Calculated properties

CrV₄ (R3̄m), (101̄1) surface, 13.8 Å slab by HSE06 hybrid DFT => calculated band gap 0.00 eV
ClLuO₃Se (Pnma), (010) surface, 10.2 Å slab by DFT (PBEsol) => ionization potential 7.30 eV
BaCu₂O₂ (I4₁/amd), Hf on the Cu site, 1 of 12 replaced by r2SCAN+D3(BJ) (remark: doubtful) => net spin moment of the cell 0.407 μB, largest spin moment on one atom 0.100 μB
Mn₂NRuZn (P4/mmm), neutral N monovacancy, vs. pure elements, 40 atoms/cell by r2SCAN+rVV10 (remark: doubtful: it includes the strain energy of another functional's geometry) => defect formation energy 0.60 eV